At the MACE-MPA-0 (machine-learned potential) level, a Ti_Ge center in Ge in No. 164 (1 in every 36 substituted) shows a substitution energy E_sub of 1.51 eV.

According to HSE06, the AgHg2AlS4(100) surface in No. 121 (film thickness 8.6 Å) has a ⟨dNN⟩ of 2.318 Å, an extent of the slab's atomic coordinates along the surface normal of 8.866 Å and a min. internuclear distance of 2.222 Å.

At the PBEsol level, MgCd3SeTe3 in Pm shows a longitudinal sound speed in the polycrystalline material of 3.384 km/s, a transverse wave speed cT in a polycrystalline solid of 1.618 km/s and a θD from elastic constants of 170.0 K.

According to PBEsol, a neutral Cu_i center in KCaCl3 in No. 63 (30-atom supercell, elemental reference states) (remark: doubtful) has an E_form of 3.63 eV.

According to WC, a Ga_Cd center in chalcopyrite CdGeAs2 in No. 122 (1 in every 8 substituted) (remark: doubtful: it includes the strain energy of another functional's geometry) has a substitution energy E_sub of 0.06 eV.

According to LDA, the Ti2Ge(101) surface in No. 140 (film thickness 3.9 Å) (remark: doubtful: it includes the strain energy of another functional's geometry) has a specific surface energy of 2.14 J/m2.

According to r2SCAN, a Li_Al center (next to 7 Al and 5 Mn) in gamma2-Mn5Al8 (1 in every 16 substituted) has an average DOS within approximately ±0.4 eV of the Fermi level of 0.472 states/eV per atom, a spin polarization near EF of -27.80 %, a total spin magnetic moment of the cell of 28.93 μ_B and a maximum site-projected spin moment of 3.361 μ_B.

According to r2SCAN, Fe2CoGa in No. 123 has an average DOS within approximately ±0.4 eV of the Fermi level of 0.512 states/eV per atom, a spin polarization near EF of -30.88 % and a maximum site-projected spin moment of 2.781 μ_B.

At the r2SCAN level, Ag4Ta3NbO12 in Im-3m shows an atomic volume of 12.4 Å3/atom.

According to PBEsol, MgHf4Zr5 in No. 123 has an E_form of 0.03 eV atom⁻¹.

According to rev-vdW-DF2, the Ta2Al(001) surface in No. 141 (film thickness 19.4 Å) has a WF of 4.75 eV.

At the mBEEF level, the MgB2C2(001) surface in No. 58 (film thickness 6.9 Å) shows an EA of 3.64 eV.

At the MGGAC level, C substituting for N (site 2 of 3) in Ga2Al3N5 in C2/m (1 in 20) shows a total spin magnetic moment of the cell of 0.998 μ_B and a maximum site-projected spin moment of 0.198 μ_B.

According to PBEsol, the Pt3SSe3Te2(010) surface in No. 8 (film thickness 5.8 Å) (remark: doubtful: the cell's symmetry or starting geometry may have kept it from a lower structure) has a specific surface energy of 0.89 J/m2.

At the r2SCAN level, the Cu3Au-type TiIr3(311) surface (film thickness 4.6 Å) shows a WF of 4.54 eV.

At the PBEsol+DMFT level, a neutral V_Co center in CoCuAl in No. 11 (supercell of 24 atoms) shows a largest screened d-shell local moment in the paramagnetic phase of 0.883 μ_B and a largest instantaneous d-shell moment m_inst of 1.569 μ_B.

At the r²SCAN+D3(BJ) level, Hf2NbTe2 in I4/mmm shows an average DOS within approximately ±0.4 eV of the Fermi level of 0.472 states/eV per atom.

At the PBE0 level, a Mn_Ag center (site 2 of 4) in Ag4HgGe2S7 in No. 9 (1 in every 8 substituted) (remark: doubtful) shows a calculated largest energy gap near the Fermi level of 1.010 eV.

According to BLYP, the (100) surface of SrMg2Ag4 in I4/mmm (10.7 Å film) has a WF of 3.69 eV.

According to r2SCAN, Rh substituting for Sn in Cu2ZnSnS4 in I-42m (1 in 5) has a calculated largest energy gap near the Fermi level of 0.412 eV and a calculated occupied-unoccupied gap of 0.000 eV.

At the SG4 level, a Ge_C center in Ti3SiCN in No. 164 (1 in every 8 substituted) shows an average DOS within approximately ±0.4 eV of the Fermi level of 0.389 states/eV per atom.

According to HSE06, HfGeO4 in No. 113 has an E_form of -2.56 eV atom⁻¹.

According to SevenNet-0 (machine-learned potential), Ba2TiRuO6 in No. 225 has a bulk modulus K of 151 GPa.

According to optB88-vdW, the NbPtSi(110) surface in No. 62 (film thickness 9.8 Å) has a WF of 4.39 eV.

At the HSE06 level, the RuSbAs(010) surface in No. 14 (film thickness 12.8 Å) shows an EA of 4.63 eV.

According to LDA, ScRuIn in P-62m has an average DOS within approximately ±0.2 eV of the Fermi level of 0.825 states/eV per atom.

At the PBEsol+DMFT level, a neutral V_Br center in Cs2InCrBr6 in No. 225 (supercell of 30 atoms) (remark: not the ground state) shows a largest screened d-shell local moment in the paramagnetic phase of 4.104 μ_B and a largest instantaneous d-shell moment m_inst of 4.178 μ_B.

At the PBEsol level, Sr2Sc2CuAgTe6 in No. 38 shows an atomic volume of 27.4 Å3/atom.

At the vdW-DF-cx level, the PtSn4-type IrSn4(010) surface (film thickness 5.7 Å) shows a WF of 4.09 eV.

At the LDA level, Rb substituting for Cs in Cs2MgSnTe4 in I-42m (1 in 8) (remark: doubtful: it includes the strain energy of another functional's geometry) shows a substitution energy E_sub of 0.18 eV.

At the r2SCAN level, the ordered Ta0.5Nb0.5C(001) surface in No. 141 (film thickness 4.4 Å) shows a specific surface energy of 1.75 J/m2.

At the PBEsol level, Hf6SnC in No. 148 shows a calculated VBM–CBM gap of 0.00 eV.